Simulation summary

compound & symmetry & system & functional & remark & surface energy σ [J m⁻²] \\
\hline
ordered CdS0.5Se0.5(11-20) & R-3m & 7.9 Å thin film & DFT (PBE) & - & 0.42 \\
orthorhombic NiGe & Pnma & (010) surface, 5.1 Å film & SevenNet-l3i5 (machine-learned potential) & - & 1.16 \\
ordered In0.25Ga0.25Al0.5P(0 1 0) & Cm & 7.9 Å thin film & LAK & doubtful: it includes the strain energy of another functional's geometry & 0.91 \\
ordered ZnS0.5Se0.5(0 1 0) & Pmc21 & 6.7 Å thin film & Stillinger-Weber (force field) & - & 0.86 \\